1. cryolithionite (Na₁.₅Li₁.₅AlF₆): DFT (r2SCAN) high-frequency dielectric constant ε∞ 1.84, frequency of the lowest-lying optical mode 75 cm-1, frequency of the highest optical mode at the Γ point (LO–TO splitting included) 706 cm-1, polar coupling factor 1/ε(∞) − 1/ε(0) 0.351
2. Ba₃N₈O₆P₆ in P3̄, #147: hybrid DFT (HSE06) high-frequency dielectric constant ε∞ 3.44, lowest Γ-point optical vibrational wavenumber 59 cm-1, frequency of the highest optical mode at the Γ point (LO–TO splitting included) 1288 cm-1
3. Se₅Th₂ in Pbcn, #60: DFT (r2SCAN) high-frequency dielectric constant ε∞ 19.11, lowest Γ-point optical vibrational wavenumber 38 cm-1, frequency of the highest optical mode at the Γ point (LO–TO splitting included) 228 cm-1, total width Δω of the hyperbolic spectral ranges 101 cm-1, lowest polar phonon frequency 47 cm-1
4. LiVRhGa in F-43m: DFT (r2SCAN) high-frequency dielectric constant ε∞ 32.63
5. CCa₂F₂N₂ in P3̄m1, #164: hybrid DFT (HSE06) high-frequency dielectric constant ε∞ 2.54, lowest Γ-point optical vibrational wavenumber 106 cm-1, frequency of the highest optical mode at the Γ point (LO–TO splitting included) 2255 cm-1
6. bronze-phase titanium dioxide: DFT (r2SCAN) high-frequency dielectric constant ε∞ 5.53, lowest Γ-point optical vibrational wavenumber 126 cm-1, frequency of the highest optical mode at the Γ point (LO–TO splitting included) 1032 cm-1, average frequency of the IR-active modes 296 cm-1 [expt.: TiO2 (rutile, P42/mnm): electronic permittivity = 7.37 (weighted mean over directions)]
7. CdPSbSr₂ in Cmc2₁, #36: DFT (r2SCAN) high-frequency dielectric constant ε∞ 9.21
8. HgRb₂Se₂ in Pbam, #55: DFT (r2SCAN) high-frequency dielectric constant ε∞ 3.95
9. gold oxychloride in P2₁/c, #14: DFT (r2SCAN) high-frequency dielectric constant ε∞ 6.24
10. BiPb₂Te₄Tl in C2/m, #12: DFT (r2SCAN) high-frequency dielectric constant ε∞ 23.61
11. K2PtTe2 in Immm: DFT (r2SCAN) high-frequency dielectric constant ε∞ 6.46
12. NaSe₄Tl₃ in Cccm, #66: DFT (r2SCAN) high-frequency dielectric constant ε∞ 10.01